Simulation summary

Formula, Space group, Method, Average volume per atom [Å³/atom]
monoclinic Cu2Al2S2TeSe, Pm, HSE06, 21.6
tetragonal CaMg5La4, P4/mmm, r2SCAN, 31.6
triclinic Ge2ZrSnS2Se6, P1, r2SCAN+rVV10, 24.5
rhombohedral Mg4Pt2PdAu, R-3m, r2SCAN, 16.0
LaRh4Hg, F-43m, r2SCAN, 17.9
cubic Ba2SnTiO6, Fm-3m, MACE-MPA-0 (machine-learned potential), 13.8
monoclinic Au2Ag2Sn, C2/c, HSE06, 18.7
Ca3Zn4, Immm, MACE-MPA-0 (machine-learned potential), 24.6
tetragonal Cs2OsO4, I-42m, PBEsol0, 28.0
rhombohedral Pt3Cu4Al, R3m, r2SCAN+D3(BJ), 13.3
rhombohedral Nb2VB6, R-3m, SevenNet-l3i5 (machine-learned potential), 9.0
cubic Hf2Ru6C, Fm-3m, r2SCAN+SOC, 14.0